DFT results

monoclinic HfO2 (space group #14), vacancy–H complex (v_O–H_i), O sublattice position coordinated by 4 Hf atoms, mean separation 2.20 Å, total spin magnetization 1 μB (charge state 0), 0 μB (charge state -1), metastable state of the 0 defect
functional: DD-r2SCAN
remark: one charge is never the lowest (negative U); such values missed their lab check
vertical optical ionization energy, electron to the conduction band, initial charge state -1: 2.90 eV

β-Ga2O3 (space group #12), N–H complex (N_O–H_i), O sublattice position coordinated by 3 Ga atoms, mean separation 1.87 Å, total spin magnetization 1 μB (charge state +1), 0 μB (charge state 0), metastable state of the +1 defect
functional: HSE06
remark: one charge is never the lowest (negative U); the host also self-traps holes; such energies were too low in their lab check
vertical optical ionization energy, hole to the valence band, initial charge state +1: 1.99 eV

monoclinic ZrO2 (space group #14), Tc-for-Zr substitution (Tc_Zr), net spin moment: 1 μB for charge -2, 2 μB for charge -3
functional: HISS
remark: the spin is unsure; a lower electronic state was found; one charge is never the lowest (negative U); such values missed their lab check
vertical optical ionization energy, electron to the conduction band, initial charge state -3: 2.27 eV

bixbyite In2O3 (space group Ia-3), Ca on In's site, on the In site with 6 O neighbours at a mean 2.18 Å, net spin 2 μB at charge +1 and 1 μB at charge 0
functional: HSE06
remark: the same atoms are lower as another defect; the host also self-traps holes; such energies were too low in their lab check
vertical optical ionization energy, hole to the valence band, initial charge state +1: 1.57 eV

antiferrodistortive TiSrO3, Pd-for-Ti substitution (Pd_Ti), net spin moment: 0 μB for charge 0, 1 μB for charge -1
functional: HSE06
remark: depends on the cell's size; may include a distortion of the host itself; such energies were too low in their lab check
vertical optical ionization energy, electron to the conduction band, initial charge state -1: 2.32 eV
Eem for hole capture at q = -1 (vertical, if radiative): 1.04 eV

α-quartz SiO2 (space group P3221), Ge on Si's site next to interstitial Na, net spin 0 μB at charge +1 and 1 μB at charge 0, in a metastable form at charge +1
functional: HISS
remark: one charge is never the lowest (negative U); such values missed their lab check
vertical optical ionization energy, electron to the conduction band, initial charge state 0: 5.46 eV
Eem for hole capture at q = 0 (vertical, if radiative): 3.51 eV

Si, Bi–Sb complex (Bi_Si–Sb_Si), net spin moment: 1 μB for charge +1, 0 μB for charge 0
functional: HSE06
remark: it has rearranged away from the named sites; the pair isn't bound at some charges; such energies were too low in their lab check
vertical optical ionization energy, electron to the conduction band, initial charge state 0: 0.71 eV
Eem for hole capture at q = 0 (vertical, if radiative): 0.42 eV

hafnium zirconium oxide HfZrO4 (space group #7), oxygen divacancy (v_O–v_O), two O sites: 2 Hf + 1 Zr at d̄ = 2.11 Å, and 2 Hf + 2 Zr at d̄ = 2.19 Å, M = 0 μB (q = -2), 1 μB (q = -3)
functional: HISS
remark: one charge is never the lowest (negative U); such values missed their lab check
vertical optical ionization energy, electron to the conduction band, initial charge state -3: 1.31 eV

beta-Si3N4 (space group #176), C–H complex (C_N–H_i), N sublattice position coordinated by 3 Si atoms, mean separation 1.74 Å, total spin magnetization 1 μB (charge state -1), 0 μB (charge state -2), metastable state of the -2 defect
functional: r2SCAN
remark: one charge is never the lowest (negative U); the pair isn't bound at some charges; such energies were too low in their lab check
vertical optical ionization energy, electron to the conduction band, initial charge state -2: 2.11 eV
Eem for hole capture at q = -2 (vertical, if radiative): 2.88 eV